Calculated properties

HISS run on interstitial H in amorphous InGaZnO4 (cooled at 270 K/ps), 168-atom sample no. 5, Fermi level at the conduction band minimum, against ½H2 (remark: a learned potential made the glass; not checked against measurements) finished: formation energy of the most favorable site in the +1 charge state = -0.67 eV, defect formation energy at the lowest-energy site (q = -1, only the hydride counted for q = -1) = -0.28 eV